Simulation summary

* bare Pnma-NiSi(010) (shortest cell edge along b), surface Si atom (bonded to 4 Ni and Si, and to O of the adsorbate; 0.1 Å above the adsorbate-free surface's top heavy atom) beside intact adsorbed SOCl2, coverage 0.89 per nm²: PBEsol ΔSCF on r2SCAN+rVV10 geometries (remark: its lab check passed, but had no case like this; the thin slab distorts; the surface is metastable, as it has a lower form; at best metastable, as a reacted form is lower) binding energy E$_b$ of the silicon 2p3/2 level with respect to the Fermi energy after calibration to one experimental line 100.16 eV, silicon 2p3/2 core-electron binding energy shift (ΔCEBE) from the same level in the substrate 0.39 eV